| Formula | Symmetry | Theory | Formation energy [eV/atom] | expt. |
|---|---|---|---|---|
| WCl6 | R-3, no. 148 | vdW-DF2 | -1.15 | formation enthalpy -602.5 kJ/mol (298 K) |
| CuInTe2 | I-42d, no. 122 | RPBE | -0.29 | formation enthalpy -107.1 kJ/mol, or -0.2775 eV/atom |